Q: What does r2SCAN with HSE06 band edges give for the crystalline Re3Hf/a-Al2O3 interface, with 7 O/nm² at the interface (remark: a learned potential made the glass; doubtful)?
A: The p-type SBH is 3.669 eV.